Computed values

| Compound | Space group | Case | Functional | Remark | Vanadium-51 axial hyperfine parameter b (with A∥ = a + 2b) [MHz] |
|---|---|---|---|---|---|
| BN | F-43m | vanadium (V, which isn't a vacancy) on B's site, charge -1, spin 3/2, about C3v symmetry, nucleus: V with 4 N at 1.85 to 1.86 Å, part of the defect and with the most spin | DD-PBE0 on HSE06 geometries | transition-metal guests' couplings missed their lab check; the orbital term is left out, and may be large | 18.9 |
| 4H-carborundum | - | vanadium replacing silicon next to a carbon self-interstitial, 4H polytype, charge +2, spin 1/2, on the quasi-cubic site of Si, about Cs symmetry, nucleus: V with 5 C at 1.78 to 2.13 Å and 3 Si at 2.47 to 2.56 Å, part of the defect and with the most spin | DD-PBE0 on HSE06 geometries | transition-metal guests' couplings missed their lab check; the orbital term is left out, and may be large | -36.4 |